First-principles data

Formula, Symmetry, System, Method, Remark, Result
(100) Al₂Pt₅Y surface, I4/mmm, 6.1 Å thin film, DFT-HSE06, -, computed band gap 0.00 eV
WNb₂S₆, C2/m, -, HSE06+D3(BJ), doubtful: it includes the strain energy of another functional's geometry, formation energy -1.05 eV/atom
PbSnSe2, P4/nmm, "(101) surface, 8.0 Å film", DFT-r2SCAN, -, ionization potential 4.47 eV
Li₂B₂S₅, Cmcm, "Si_B, site fraction 1/8", DFT-PBEsol, -, net spin moment of the cell 1 μB; largest spin moment on one atom 0.246 μB
Re₂SSe₂Te, P-1, "2D sheet, 1L", HISS, -, ionization potential 5.80 eV
HfTi5Zr2O2, I4/mmm, -, DFT-PBEsol, -, formation energy -1.13 eV/atom
WFeO₄Cl, P4/nmm, -, TASK, not the ground state, largest spin moment on one atom 4.219 μB
Al₂CuPd, P4/mmm, "neutral V_Cu, 32 atoms/cell", DFT-r2SCAN, -, density of states within about 0.4 eV of the Fermi level 0.206 states/eV per atom